At the PBE+D3(BJ) level, 1T-HfSe2 in P-3m1 (+0.8% uniaxial strain along [11-20]) shows a mean transverse strain ε_trans of -0.143 %.
At the LDA level, ordered Si₀.₅Ge₀.₂₅Sn₀.₂₅ in P3m1, no. 156 (+1.5% uniaxial strain along [11-20]) shows a mean transverse strain ε_trans of -0.389 %.
At the r2SCAN level, Ba₂TiSnO₆ in P4/mmm, no. 123 (+4.5% uniaxial strain along [110]) shows a mean transverse strain ε_trans of -0.915 %.
At the PBEsol level, ordered PbS₀.₂₅Se₀.₇₅ in I4/mmm, no. 139 (+0.75% uniaxial strain along [001]) shows a mean transverse strain ε_trans of -0.065 %.
According to PBEsol, Pb2SSe in P4/mmm (+2% uniaxial strain along [001]) has a mean transverse strain ε_trans of -0.180 %.
At the PBEsol level, 6H-ZnSe (+3% uniaxial strain along [1-100]) shows a mean transverse strain ε_trans of -0.870 %.
At the PBEsol level, trirutile MgTa₂O₆ (-0.8% uniaxial strain along [001]) shows a mean transverse strain ε_trans of 0.235 %.
According to PBEsol, In2Al3As4Sb in R3m (+0.8% uniaxial strain along [11-20]) has a mean transverse strain ε_trans of -0.214 %.
At the PBE level, Hf₂Zr₂C₃N in R3m, no. 160 (+1.5% uniaxial strain along [0001]) shows a mean transverse strain ε_trans of -0.291 %.
At the PBE level, Ba2MnNiO6 in P4/mmm (+1% uniaxial strain along [110]) shows a mean transverse strain ε_trans of -0.354 %.
At the PBEsol level, 21R-SiC (+4.5% uniaxial strain along [1-100]) shows a mean transverse strain ε_trans of -0.609 %.
According to PBE, ZrNbCN in P4mm (+1.5% uniaxial strain along [001]) has a mean transverse strain ε_trans of -0.237 %.
At the LDA level, TaPbSe₂ in P6̄m2, no. 187 (-3% uniaxial strain along [11-20]) shows a mean transverse strain ε_trans of 0.574 %.
At the PBEsol level, AuCuSn2 in P-31m (+1.2% uniaxial strain along [1-100]) shows a mean transverse strain ε_trans of -0.466 %.
According to LDA, ScInAlN3 in P3m1 (-1.5% uniaxial strain along [1-100]) has a mean transverse strain ε_trans of 0.371 %.
According to PBE, Cs₂AgSbI₆ in P4/mmm, no. 123 (-0.75% uniaxial strain along [110]) has a mean transverse strain ε_trans of 0.284 %.